Ti2ScSe4 (space group C2/m)
functional: r2SCAN meta-GGA
magnetic moment: 0.33 Bohr magnetons per atom

BaLiP (space group P-6m2)
functional: r2SCAN+rVV10
computed direct gap E_g^dir: 1.01 eV

N2H8NaInF6 (space group Fm-3m)
functional: r2SCAN meta-GGA
computed direct gap E_g^dir: 6.18 eV

Ca4SbAsO (space group P4/nmm)
functional: diffusion Monte Carlo on cohesion (with LDA's fixed nodes)
E_coh (DMC): 4.11 eV/atom

Tl7K3Cl10 (space group Cm)
functional: r2SCAN+rVV10
atomic volume: 34.5 A^3/atom

Co2TaB4 (space group P-4m2)
functional: r2SCAN meta-GGA
magnetic moment: 0.00 Bohr magnetons per atom

ErZnF5 (space group C2/c)
functional: r2SCAN meta-GGA
remark: 4f levels left out
computed E_g: 5.84 eV

As4O9F2 (space group I4/m)
functional: r2SCAN+D4
magnetic moment: 0.00 Bohr magnetons per atom